Simulation summary

CsKNaSb [P3̄m1], under uniaxial strain of -3% in the [112̄0] direction; PBEsol; cell volume per atom: 40 Å³ per atom
ScCu₂YO₄ [P3̄m1]; r2SCAN+D3(BJ)-ATM (remark: without LO-TO splitting); highest Γ-point phonon frequency: 744 cm⁻¹
La₂Tl₂SSe₃ [P3m1]; PBEsol; cell volume per atom: 30 Å³ per atom
SrRuPb2O6 [R-3]; OFR2; cell volume per atom: 15 Å³ per atom
L12 PtNi₃ [Pm3̄m], biaxial ε∥ = +2%, (110) plane; PBEsol; cell volume per atom: 12 Å³ per atom
Ti₃C₂ [P3̄m1]; PBEsol; cell volume per atom: 12 Å³ per atom
SrCa₃Zn₆Ga₂ [R3m]; r²SCAN; calculated VBM–CBM gap: 0.0 eV
LaVO₄ [I4₁/a], pressure: 1.5 GPa; HSE06; calculated lowest direct band-gap energy E_dir: 4.814 eV
AgMg₂GaO₄ [I4̄2m], sheared by +2.25% between the [001] and [100] axes; PET-OMAD-S (machine-learned potential); total energy per atom referenced to zero strain: 0.912 meV per atom; shear component of the stress tensor: 1.023 GPa
Ti3Pd5 [P4/mmm], -1.5% biaxial strain in the (001) plane; HISS; density of states within about 0.2 eV of the Fermi energy: 0.391 states/eV per atom; total energy per atom referenced to zero strain: 5.632 meV per atom; mean in-plane stress (negative in compression): -4.013 GPa
Rb2LiIrBr6 [P-3m1]; LDA; effective mass of electrons: 0.78 m₀
γ-Ge3N4 [Fd-3m]; B1WC; calculated lowest direct band-gap energy E_dir: 3.396 eV